Simulation summary

| Compound | System | Theory | Remark | E_bind(H) referenced to H interstitial 4.8 Å deep in GaN, EF at valence-band maximum of GaN, positive for binding [eV] | Energy to release H into an interstitial site 4.8 Å into GaN, Fermi level mid-gap in GaN [eV] | E_bind(H) w.r.t. H_i 4.8 Å into GaN, positive if bound, EF at CBM(GaN) [eV] |
|---|---|---|---|---|---|---|
| Mg on Ga's site with added H near the interface of SiO2 on the polar faces of GaN | 3.5 Å into the GaN from its (0001) gallium-face interface with SiO2 (interface 1) | DFT (r2SCAN) | one site in one model; not checked against measurements | 0.99 | 0.99 | 0.71 |